crystal & space group & system & functional & result & measured \\
\hline
CdBe3Se4 & Pmn21 & (110) surface & r2SCAN+rVV10 & surface energy 0.53 J/m² & - \\
orthorhombic TiMnCo & Imma, no. 74 & (011) slab & DFT-r2SCAN & surface energy 2.35 J/m² & - \\
orthorhombic perovskite strontium zirconate & Pnma, no. 62 & (010) slab & DFT-r2SCAN & surface energy 1.33 J/m² & - \\
orthorhombic iron monoboride & Pnma, no. 62 & - & DFT-PBEsol & theoretical band gap 0.00 eV & band gap 0 eV (a metal, no gap) \\
Ca16Si7PoO32 & Pm & - & PBE0 & theoretical band gap 5.12 eV & - \\
ErNi4Ir & P6/mmm & - & DFT-r2SCAN & bulk modulus 182 GPa & - \\
cubic Y$_2$MgSe$_4$ & Fd$\bar{3}$m, no. 227 & - & the study of doping limits (r2SCAN, against HSE06's band edges) & p-type doping limit above the valence-band top 0.26 eV; n-type doping limit below the conduction-band bottom -0.74 eV; higher doping limit 0.26 eV & - \\
orthorhombic TiAlSi & Cmcm, no. 63 & - & DFT-r2SCAN & density 3.83 g/cm³; energy above competing phases 55 meV/atom; cohesive energy 4.82 eV/atom; states at Fermi level 0.37 per eV per atom & - \\
monoclinic Bi$_4$Se$_5$S & C2/m, no. 12 & - & r2SCAN+rVV10 & density 7.08 g/cm³; cohesive energy 3.04 eV/atom & - \\
monoclinic Ag$_{16}$Cd$_7$Mn$_2$Sn$_7$Te$_{24}$S$_6$I$_2$ & Cm, no. 8 & - & r2SCAN+rVV10 & Young's modulus 33 GPa & - \\
ZrPtSi & Pnma & (013) surface & DFT-r2SCAN & work function 4.22 eV & - \\
Ce2Ir3Al9 & Cmcm & - & DFT-r2SCAN & magnetic moment 0.00 μB per atom & - \\